Calculated properties

When W2VReS8 in Imm2 is calculated with rVV10, the mean atomic volume is 18.2 Å^3/atom.
When germanium diphosphide in Pa-3 is calculated with r2SCAN, the mean atomic volume is 17.7 Å^3/atom.
When Hf4RuRh3 in I4/mmm is calculated with PBEsol, the mean atomic volume is 16.8 Å^3/atom.
We ran r2SCAN on FeGe2 in I4/mcm and found that its mean atomic volume is 14.4 Å^3/atom.